[rev-vdW-DF2] adatom of Au on free-standing puckered monolayer GeS (remark: not checked against measurements): neutral-state formation energy with face-centred cubic gold as the reference phase = 1.71 eV
[r²SCAN] Mg substituting for Al at the Σ5 (310)[001] symmetric tilt grain boundary in CsCl-type RuAl, most stable site, one solute atom per 0.84 nm²: distance from the Mg solute to the nearest Al atom = 2.59 angstrom, distance from the Mg solute to the nearest Ru atom = 2.59 angstrom, Q_Bader(Mg solute) = 1.59 e, Voronoi atomic volume of segregated Mg = 16.0 Å^3
[r2SCAN+rVV10] β-Si₃N₄(0001) with 6.0 NH₂/nm² and 6.0 NH/nm², band of the antisymmetric N-H stretch of weakly hydrogen-bonded NH2 bonded to Si (one mode per cell) at the reacting site after the step N-H* + SiH3(NiPr2) → N-SiH3* + HNiPr2, 1.5 nm² cell (remark: not checked against measurements; the product may have lower forms): absolute IR intensity A per cell (E-field perpendicular to the surface) = 2.6 km/mol
[binary-encounter-Bethe (BEB) theory on Hartree-Fock orbitals with an ωB97M-V threshold] gaseous HCOOMe, name: methyl formate (remark: not checked against measurements): Maxwell-averaged electron ionisation rate coefficient ⟨σv⟩ at Te = 2 eV = 6.4e-17 m³/s, Maxwell-averaged electron ionisation rate coefficient ⟨σv⟩ at Te = 3 eV = 6.8e-16 m³/s, Maxwell-averaged electron ionisation rate coefficient ⟨σv⟩ at Te = 5 eV = 5.8e-15 m³/s, Maxwell-averaged electron ionisation rate coefficient ⟨σv⟩ at Te = 10 eV = 3.8e-14 m³/s
[rev-vdW-DF2] antimony replacing one host atom in the outermost plane of the titanium (0001) surface (remark: magnetic, but relaxed without spin): signed vertical distance of Sb above the clean slab's top atoms = 0.53 angstrom, off-centre displacement of the antimony atom = 0.53 angstrom, distance from the antimony atom to its nearest titanium neighbor = 2.96 angstrom, q_Bader(Sb) = -1.29 e, maximum host-atom displacement = 0.10 angstrom
[ωB97M-V//ωB97X-D3(BJ)] reaction AlBr₂I(g) + e⁻ → AlBr₂⁺(g) + I⁻(g) + e⁻ (remark: not checked against measurements): thermodynamic threshold energy at 0 K = 7.93 eV
[GGA-PBEsol] elemental ruthenium (P6₃/mmc, hexagonal), [0001]-oriented step edge on the (101̄0) face, unreconstructed, terrace ending in a close pair of planes, one layer high, from the vicinal (4-1-30) surface with terraces 9.4 Å wide, lowest-energy edge termination in PBEsol, whose least coordinated atom is Ru with 7 neighbours, mean over the Ru atoms with 7 neighbours within 3.15 Å: z − z_bulk (z along the outward normal of the vicinal surface) = -0.12 angstrom, average change from bulk in the lengths of bonds to neighboring atoms = -1.8 %, occupied d-band center relative to the Fermi level = -2.50 eV
[LAK on r2SCAN geometries] amorphous In-Zn oxide (In:Zn = 1:1), In atom (neighbours O at 2.03, 2.07, 2.10, 2.22 and 2.35 Å; H at 2.42 Å; nearest metal Zn at 3.18 Å; 2.42 Å from the defect) at interstitial H (charge 0; as H on metal; nearest metals Zn at 1.6 Å, Zn at 1.9 Å, In at 2.4 Å, Zn at 3.1 Å and Zn at 3.2 Å) (remark: a learned potential made the glass; the structure isn't a minimum in HSE06; the isotropic part lacks core polarization; this form is never the stable one in HSE06): ¹¹⁵In hyperfine tensor average (Axx + Ayy + Azz)/3 = -74.0 MHz, smallest-magnitude principal value of the ¹¹⁵In hyperfine tensor = -71.0 MHz, principal hyperfine parameter Aii of ¹¹⁵In (second largest in magnitude) = -75.0 MHz, strongest principal hyperfine coupling to the indium-115 nucleus = -77.0 MHz
[harmonic transition-state theory on optB88-vdW//rev-vdW-DF2] RhCl(PF₃)* → RhCl* + PF₃* on Rh(111) precovered with 6.0 N atoms/nm², 1.01 nm² cell (remark: the same calculation in rev-vdW-DF2 missed its lab check on clean surfaces' barriers; the layer has a lower arrangement that the search missed): log10 k_fwd (s⁻¹) at 200 °C = 0.1, log10 k_fwd (s⁻¹) at 300 °C = 2.3, log10 k_fwd (s⁻¹) at 400 °C = 3.8
[r2SCAN-D4//rev-vdW-DF2] solid Mo(dmamp)2(NtBu)2, molecular crystal, space group P-1, 2 formula units per primitive cell, hypothetical packing copied from the W analogue (remark: the same calculation in rev-vdW-DF2 missed its lab check on differences between like compounds): static-lattice sublimation energy = 112.7 kJ mol⁻¹, heat of sublimation at 298 K (approximated as static energy − 2RT) = 107.8 kJ mol⁻¹, D4 dispersion contribution to the static sublimation energy = 84.7 kJ mol⁻¹
[B2GP-PLYP-D3(BJ)//ωB97X-D3(BJ)] the gas-phase ion-pair formation e⁻ + (SiMe2OMe)2O → (CH3)2SiOSi(CH3)2OCH3⁺ (rearranged) + OCH3⁻ + e⁻, parent molecule: 1,3-dimethoxytetramethyldisiloxane (remark: not checked against measurements): thermodynamic threshold energy at 0 K = 8.47 eV
[HSE] H_O substitutional defect in an Pt(111)/amorphous HfO₂/Pt(111) metal-insulator-metal stack, 1.9 Å from the electrode's outer plane at interface 1, at a site bonded to 2 Hf + 1 Pt, 9.9×10¹³ per cm² (remark: one site in one model; the defect moves or rebonds away from this site; includes a wider rearrangement of the stack; run without spin; only its sign was checked against measurements): ΔSBH for electrons (positive = increase in effective work function) = -0.25 eV
[PW6B95-D3(BJ)//ωB97X-D3(BJ)] the gas-phase abstraction ZnCl2 + H → ZnCl + HCl: enthalpy of reaction at 298 K = -7.7 kJ mol⁻¹
[PBEsol ΔSCF on HSE06 geometries] SiO2 on Si3N4, mean line of the regular N atoms inside the amorphous Si3N4 in a stack (remark: one small model of the interface): N 1s core-level binding energy referenced to the a-Si₃N₄ VBM (calibrated against one experimental line) = 396.85 eV
[harmonic transition-state theory on rev-vdW-DF2] the reaction TiCpCl3* + AlCl3* → TiCpCl2* + AlCl4* on Al-terminated γ-TiAl(110) (remark: this method missed its lab check on barriers; DFT didn't follow the whole path; further bonds break past the saddle): log10 k_fwd (s⁻¹ per site, unit coverages) at 200 °C = 8.9, log10 k_fwd (s⁻¹ per site, unit coverages) at 300 °C = 9.3, log10 k_fwd (s⁻¹ per site, unit coverages) at 400 °C = 9.5, 300 °C reverse rate constant per site at unit coverages, log10(k/s⁻¹) = 5.5
[HSE06 on r2SCAN geometries] amorphous In-Ga-Zn oxide (In:Ga:Zn = 3:1:1), O atom (bonded to 1 In, 1 Ga and 2 Zn; to 2 In, 1 Ga and 1 Zn without the defect; 2.19 Å from the defect) at an O vacancy (charge 0; the missing O was bonded to 2 In and 1 Zn; nearest metals In at 1.7 Å, Zn at 1.8 Å, In at 1.9 Å, In at 3.3 Å and Zn at 3.3 Å) (remark: such values missed their lab check; a learned potential made the glass; it may ionize in a larger cell; includes a lasting rearrangement of the glass): oxygen-17 quadrupolar coupling C_Q = 2.13 MHz
[DD-PBE0 on HSE06 geometries] aluminium nitride, N-on-Al antisite (N_Al), charge +3, spin 1/2, about Cs symmetry, nucleus: Al with 4 N at 1.88 to 1.91 Å, 3.37 Å from the atom with the most spin (remark: the isotropic part lacks core polarization): ²⁷Al isotropic hyperfine coupling constant = 0.73 MHz, ²⁷Al anisotropic hyperfine constant b (A∥ = a + 2b) = 0.60 MHz
[PBE0-D3(BJ)] gas-phase reaction SiH3(vinyl) → SiH2 + C2H4 (remark: not checked against measurements): enthalpy of activation, ΔH‡, at T = 298 K for one step = 261.1 kJ mol⁻¹, single-step entropy of activation, ΔS‡, at 298 K and 1 bar = 4 J/(mol K)
[r2SCAN-D4//ωB97X-D3(BJ)] gaseous SiMe2F(NHSiMe3), name: fluorodimethyl(trimethylsilylamino)silane (remark: not checked against measurements): IP_vert = 8.86 eV, adiabatic IE = 8.23 eV
[r2SCAN on r2SCAN+rVV10 geometries] BSG (Si₃₀B₈O₇₂, B:Si = 4:15), one H2 molecule, at one cell's bottleneck, in a ring of 8 Si, 2 B and 10 O atoms, centred 2.05 Å from the nearest atom of the undisturbed glass, closest contact H to O 2.27 Å (remark: not checked against measurements; the glass is a bond-switching model): activation energy of permeability (peak of the lowest-barrier path across the glass, gas-phase reference) = 0.52 eV, diffusion barrier (highest point on the lowest-barrier path through the glass, relative to the lowest-energy site) = 0.58 eV
[LDA] CaTiO₃ in the perovskite structure with 2 La and 2 Ga substituting for Ca and Ti, respectively, per 8 f.u., one quasi-random cell, stress-free, space group Pm, pseudocubic axes a ≤ b ≤ c (remark: the same calculation in r2SCAN+rVV10 missed its lab check; the perovskite cell's tilts and polarity may come from its cation order; the cell is polar, so this may be a frozen ferroelectric's response): soft phonon frequency for polarization along a = 86 cm^-1, frequency of the soft mode polarized along b = 81 cm^-1, soft-mode wavenumber along c = 136 cm^-1, soft-mode fraction of the ionic dielectric tensor component ε_ion,aa = 0.32, relative contribution of the soft mode to the lattice dielectric constant along b = 0.12, relative weight of the soft mode in the phonon part of the permittivity (E ∥ c) = 0.21
[r²SCAN] N_O in amorphous Ga-Zn oxide (Ga:Zn = 1:1), at an O site originally bonded to Ga at 1.92 Å, Ga at 1.96 Å, Zn at 2.00 Å, Zn at 2.21 Å (remark: a learned potential made the glass; not checked against measurements, and a related check on crystals missed; one site in one model): ΔE_rxn of O vacancy filling (½N₂ reference, charge 0 → -1, EF = EC, negative when favored) = -1.05 eV, ΔE_rxn of O vacancy filling (½N₂ reference, charge +2 → -1, EF = EC, negative when favored) = -1.39 eV
[r²SCAN] InGaZnO₄ (amorphous, low density, 5.24 g/cm³), O atom (neighbours Ga at 1.78 Å (which has 2 O), Zn at 1.94 Å (4 O), Zn at 1.96 Å (4 O); 2.9 Å from the defect) at an O vacancy holding one H (charge 0; as H on metal; the missing O was bonded to 2 Ga and 1 Zn; nearest metals Ga at 1.7 Å, Ga at 1.8 Å, Zn at 3.1 Å, Zn at 3.4 Å and In at 3.8 Å) (remark: not checked against measurements; a learned potential made the glass; this form is never the stable one in HSE06): oxygen-17 isotropic hyperfine coupling (HFC) = -27.3 MHz, ¹⁷O hyperfine principal value (smallest in magnitude) = -12.9 MHz, principal ¹⁷O HFCC (middle in magnitude) = -13.3 MHz, ¹⁷O hyperfine principal value (largest in magnitude) = -55.7 MHz
[optB88-vdW on rev-vdW-DF2 geometries] pristine (110) facet of Mo, ordered monolayer of the carboxylic acid C11H5F17O2 (R-COOH → RCOO* + ½ H2, R = 1H,1H,2H,2H-perfluorodecyl) (remark: not checked against measurements; a small difference, which magnifies errors; at one density or more, a carboxylate has bent over, and binds through its carbon too): reaction energy ΔEr per molecule inserted into the monolayer (from 2.38 to 2.86 molecules/nm², negative if downhill) = -3.1 eV, reaction energy ΔEr per molecule inserted into the monolayer (from 2.86 to 3.58 molecules/nm², negative if downhill) = -3.4 eV
[PBEsol ΔSCF on HSE06 geometries] Al2O3 on As-terminated In0.5Ga0.5As(001), As atom (bonded to 1 Ga at 2.47 Å, 1 As at 2.49 Å and 1 In at 2.65 Å; 2.3 Å from the defect's centre; 1.0 Å into the In0.5Ga0.5As from the interface) at a regular As-As bond with added H (charge +1; 1.4 Å into the In0.5Ga0.5As from the interface) in a stack (remark: atoms' shifts narrowly missed their lab check; one small model of the interface; the alloy is an ordered stand-in): ΔEB(As 3d) with respect to the mean EB inside the In₀.₅Ga₀.₅As without the defect = 0.32 eV, As 3d initial-state shift with respect to the average binding energy in the interior of the In₀.₅Ga₀.₅As without the defect = 0.30 eV, core-hole relaxation part of the As 3d chemical shift with respect to the mean line inside the defect-free In₀.₅Ga₀.₅As = 0.02 eV
[r²SCAN] one oxygen atom introduced into the amorphous W₄N structure, in one cell, at the most stable site, with nearby atoms W 2.01, W 2.02, W 2.07, W 2.10 Å away (remark: a learned potential made the glass): q_Bader(O) = -1.23 e, approximate partial atomic volume of oxygen = 6.3 Å^3, maximum host-atom displacement (W atom) = 0.33 angstrom
[DD-RSH-CAM] dizinc stannate (P4₁22, tetragonal), substitutional Sb on the Zn site (Sb_Zn), on the 4c site with 4 O neighbours at a mean 1.99 Å (remark: a further charge may be stable): highest stable charge state = 3 e, lower limit of the stable charge states = 0.00 e
[GGA-PBEsol] phosphorus atom replacing nickel at the Σ3 [11̄0](111) symmetric tilt grain boundary in NiAl of CsCl type, one solute atom per 0.57 nm² (remark: not checked against measurements): Rice-Wang change in cleavage work per impurity atom (negative when embrittling), impurity at its minimum-energy site on either cleaved surface = -1.97 eV
[LDA] perovskite SrTiO3 with 1 Zr for Ti in 4 formula units, (001) film clamped to the lattice of SrMoO3, space group P1, pseudocubic axes a ≤ b, single domain at 0 K and fixed strain (remark: the same calculation in r2SCAN+rVV10 missed its lab check; for one orientation of the dopants; seems to include a switch that may be irreversible; the cell is polar, so this may be a frozen ferroelectric's response; r2SCAN+rVV10 missed a lab check of how strain shifts anatase's soft mode; omits the quantum motion that keeps real SrTiO3 non-polar): change in out-of-plane polarization from 0 to 1 MV/cm, for the softer sign of the field = 30.74 μC cm⁻², energy-storage density W at 1 MV/cm normal to the film in the softer sense = 4.71 J/cm³
[TASK on r2SCAN geometries] Si3Ge (P-4m2) with P on 12.5% of the Ge sites (1.5×10²¹ cm⁻³), ordered alloy, periodic array of neutral dopants, at the undoped r2SCAN lattice, no spin-orbit coupling (remark: not checked against measurements): doped-to-undoped band velocity ratio at the Fermi surface, corrected for supercell band folding = 0.98, spectral weight retained by the unfolded band at EF = 94 %, P band character at EF = 8.1 %, fraction of the band on the replaced host atom prior to doping, at the Fermi surface = 4.5 %
[DD-r2SCAN] bixbyite In2O3 (Ia-3), Ge on In's site next to interstitial F, in its lowest form at each charge (remark: not checked against measurements): lowest eigenvalue of the elastic dipole tensor in charge state 0 (positive for lattice expansion) = -10.5 eV, second-largest principal component of the elastic dipole tensor for charge state 0 (positive if the defect expands the lattice) = -5.0 eV, maximum eigenvalue of the elastic dipole tensor Pij for q = 0 (positive = expansive) = -0.9 eV
[ωB97X-D3(BJ)] gaseous SbH(NHMe)2⁺, doublet, cation of: hydridobis(methylamido)antimony: Sb–H interatomic distance (central atom to ligand) = 1.704 angstrom, shortest distance from the central antimony atom to a ligand nitrogen atom = 1.944 angstrom, center-to-ligand d_max(Sb–N) = 2.188 angstrom, θ_min(H–Sb–N) = 85 °, max. bond angle H-Sb-N = 96 °, nitrogen–antimony–nitrogen angle = 95 °